Calculated properties

## an O vacancy near the interface of orthorhombic HfO2(100) on amorphous SiO2, 5.7 Å into the orthorhombic HfO2 from interface 2, at a site bonded to 3 Hf
r2SCAN results
remark: one site in one model; shallow levels aren't counted; a nearby site is lower; a lower state of another sort isn't counted
stable charge with the Fermi level at the VBM of orthorhombic HfO2: 2 e
stable charge with the Fermi level at the CBM of orthorhombic HfO2: -2 e